Simulation summary

With r2SCAN ΔSCF on r2SCAN+rVV10 geometries, we obtain for an O atom (in C4H12NO3Si; bonded to C and O; accepting an H bond from O) of the adsorbed product of the step O-SiMe2(NMe2)* + O3 → O-SiMe(NMe2)(CH2-OOOH)* (earlier: SiMe2(NMe2)2 binds at O-H and loses NMe2 as HNMe2) on (101) surface of α-cristobalite SiO2 with a single-silanol density of 4.9 nm⁻² (adsorbate coverage of 0.61 per nm²) (remark: not checked against measurements; the product may have lower forms) a core-level O 1s binding-energy shift (relative to O bonded to O in gaseous O3) of -2.44 eV, an initial-state part of the O 1s shift (relative to O bonded to O in gaseous O3) of -0.68 eV and a final-state (screening) part of the O 1s shift (relative to O bonded to O in gaseous O3) of -1.76 eV.
Calculations on Cu incorporated on the Zn sublattice paired with N incorporated on the O sublattice in zincite (zinc monoxide) (charge +2, spin 1, about Cs symmetry, nucleus: O with 4 Zn at 1.92 to 2.02 Å, 3.93 Å from the atom with the most spin) with DD-PBE0 on HSE06 geometries (remark: rough, as it's sensitive to the k-mesh) yield an isotropic ¹⁷O hyperfine coupling a of -1.42 MHz and an axial ¹⁷O hyperfine coupling b (A∥ = a + 2b) of -0.32 MHz.
Calculations on an O atom (bonded to C, and to 2 Mo of the surface; one of 2 alike) of intact adsorbed CO2 on bare Mo(110) (coverage 0.89 per nm²) with PBEsol ΔSCF on r2SCAN+rVV10 geometries (remark: at best metastable, as a reacted form is lower) yield a core-level O 1s binding energy (from the Fermi level, calibrated to one measured line) of 531.23 eV.
Calculations on an H atom (neighbours Ga at 1.60 Å (which has 4 O), Ga at 2.09 Å (4 O); nearest O at 2.40 and 2.50 Å) at an O vacancy holding one H (charge +1; as H on metal; the missing O was bonded to 3 Ga; nearest metals Ga at 1.8 Å, Ga at 2.0 Å, Ga at 2.2 Å, Ga at 3.1 Å and Zn at 3.1 Å) in amorphous In-Ga-Zn oxide (In:Ga:Zn = 1:4:1) with LAK on r2SCAN geometries (remark: such values missed their lab check, which had only other elements; a learned potential made the glass) yield a quadrupole coupling C_Q of ²H of 0.082 MHz and a field-gradient asymmetry η of 0.11.
With rev-vdW-DF2, we obtain for solid Ag(C10H22O5)(hfac) (C10H22O5 has SMILES COCCOCCOCCOCCOC) (molecular solid, space group: P21/c, formula units per primitive cell: 4) a density of 1.848 g/cm³ and a lattice constant along the unique axis of 16.886 Å.
Calculations on the aqueous cleavage of the Si-N bond of Si(OH)3-NHSiH3 (a cluster model of silicon nitride) by HF with H3PO4 (3 further explicit waters, etchant at 1 mol/L, its parts already together, associative path) with ωB97M-V/C-PCM//B3LYP-D4 (remark: this method missed its lab check; the change with temperature is unreliable; ωB97M-V's Si-N barriers are far below those from measured etch rates) yield a log10 of the Eyring rate per bond in s⁻¹ (80 °C, 1 mol/L of preassociated etchant) of 3.8 and a log10 of the Eyring rate per bond in s⁻¹ (160 °C, 1 mol/L of preassociated etchant) of 3.5.
With DLPNO-CCSD(T)/CBS//B3LYP-D4 plus ωB97M-V/SMD solvation with no outer waters, we obtain for [SiO2(OH)2]²⁻ + C4H6O5 ⇌ [Si(C4H3O5)(OH)3]²⁻ + H2O in water (ligand, in any protonation state: L-malate) (remark: not checked against measurements, and ωB97M-V/SMD's mean absolute error on binding constants is 8.1 log units) a log10 of the equilibrium constant at 25 °C of 24.1.
Calculations on gaseous Ga(NH2)⁺ (doublet, cation of: amidogallium) with ωB97X-D3(BJ) yield a Hirshfeld charge on the Ga atom of 0.71 e, a Hirshfeld charge on the amido ligand of 0.29 e, a Hirshfeld spin population on the Ga atom of 0.02 and a Hirshfeld spin population on the amido ligand of 0.98.